[r2SCAN] Ti3Cu4Sn4 (P-42m), (100) surface (remark: may be polar): specific surface energy = 1.35 J/m^2